First-principles data

Compound & Space group & Theory & Product of resistivity and electron mean free path along the least favourable axis [×10⁻¹⁶ Ω m²] \\
\hline
Bi₃SnPt₄Ba₂ & No. 115 & r²SCAN+rVV10 & 38.8 \\
Ga₃Tb & No. 194 & r2SCAN & 31.3 \\